Crystal, Space group, System, Theory, Remark, ⁹¹Zr quadrupole coupling constant CQ [MHz], N↑ − N↓ in the atom's Voronoi cell [electrons]
baddeleyite (zirconium oxide), -, "La–Si complex (La(Zr)–Si(Zr)), charge 0, spin 1/2, about C1 symmetry, nucleus: Zr with 7 O at 2.03 to 2.24 Å, 2.22 Å from the atom with the most spin", DD-PBE0 on HSE06 geometries, "a lower, rearranged state exists", 29.8, -0.008
ordered Hf0.5Zr0.5O2, Pc, "Ga–N complex (Ga(Hf)–N(O)), polar orthorhombic phase, Hf and Zr in alternate (001) planes, charge +1, spin 1/2, on the O site with 2 Hf and 1 Zr at a mean 2.11 Å, about C1 symmetry, nucleus: Zr with 7 O at 2.04 to 2.31 Å, 3.08 Å from the atom with the most spin", PBEsol on HSE06 geometries, -, -42.9, 0.013